Formula	Functional	Remark	Result
P4/nmm WO3(001) on Pm-3m SrTiO3(100)	r2SCAN+rVV10	-	interface separation energy 1.83 J m-2; shortest interfacial contact distance 1.88 angstrom; interface dipole Δ 4.13 eV
BaGeF<sub>6</sub> (11-20) [R-3m] covered by CaCl<sub>2</sub> (110) [Pnnm]	r2SCAN+rVV10	-	interface separation energy 0.306 J m-2; shortest interfacial contact distance 2.38 angstrom; interface dipole Δ 0.798 eV
La<sub>2</sub>O<sub>3</sub> (110) [Ia-3] covered by Pd (100) [Fm-3m]	r2SCAN+rVV10	this method failed a lab check: work of separation	interface separation energy 1.34 J m-2
BaTiO<sub>3</sub> (110) [P4mm] covered by PbTiO<sub>3</sub> (100) [P4mm], lattice match 4	r2SCAN+rVV10	-	interface separation energy 1.30 J m-2; shortest interfacial contact distance 1.89 angstrom; interface dipole Δ 0.436 eV